Simulation summary

Crystal, Symmetry, Theory, Specific isochoric heat capacity cv at T = 298 K [kJ/(kg K)]
B-diniobium pentoxide, "C2/c, no. 15", DFT-r2SCAN, 0.489
BaSrPtO3, "C2/m, no. 12", DFT-r2SCAN, 0.277
cuprous aluminum tetrabromide, "P-42c, no. 112", r²SCAN+rVV10, 0.342
ZnAlON, "Pca2_1, no. 29", DFT-r2SCAN, 0.567
SrTiTeO6, P312, DFT-r2SCAN, 0.462
La3FeInS7, "P6_3, no. 173", DFT-r2SCAN, 0.343
CsKSiSeS2, "C2/m, no. 12", r²SCAN+rVV10, 0.396
Cu4ZrTe4, I-42m, r²SCAN+rVV10, 0.252